First-principles data

Crystal & Symmetry & Functional & Remark & Highest-frequency Γ mode without LO–TO splitting [cm^-1] \\
\hline
ordered In$_{0.4}$Ga$_{0.6}$P & Cm & PBE & without LO-TO splitting & 355 \\
BaSrZr2O6 & I-42m & PBE & without LO-TO splitting & 764 \\
ordered Ta$_{0.5}$Nb$_{0.5}$N & P$\bar{6}$m2 & SevenNet-0 (machine-learned potential) & without LO-TO splitting & 603 \\
Fe$_2$SbAsS$_2$ & Pc & PBE & without LO-TO splitting & 442 \\
EuMnO$_2$ & R$\bar{3}$m & PET-OMat-S (machine-learned potential) & not the ground state; without LO-TO splitting & 395 \\
RuFe2Pd & P4/mmm & MACE-MPA-0 (machine-learned potential) & not the ground state; without LO-TO splitting & 210 \\
PdNiGeSi & Pmn2$_1$ & PBE & without LO-TO splitting & 328 \\
TiCrC2 & R-3m & SevenNet-l3i5 (machine-learned potential) & without LO-TO splitting & 641 \\